HSE06 hybrid DFT predicts that ordered SnPtS3.5Te0.5 (Cm, no. 8) (shear strain of +5.4% between the [001] and [010] directions) has a lowest optical phonon frequency at Γ (imaginary shown as negative) of 71.28 cm-1.

DFT (PBEsol) gives Sc6O (P-31m, no. 162) a lowest optical phonon frequency at Γ (imaginary shown as negative) of 152.9 cm-1.